compound	symmetry	case	theory	theoretical minimum direct band gap [eV]	measured
Sc2AlGa3N6	Cm, monoclinic	-	DFT (PBE)	1.934	-
TiGeO4	Cmmm	-0.5% biaxial strain in the (010) plane	GW (G0W0 from PBE)	2.925	-
GaInO3	Cm	-	HSE06@PBE	2.862	GaInO3 (β-Ga2O3 type, C2/m): band gap = 3.3 eV (approximate)
wurtzite MgO	P63mc	-	GW (G0W0 from PBE)	5.679	MgO (Fm-3m): band gap = 7.6 eV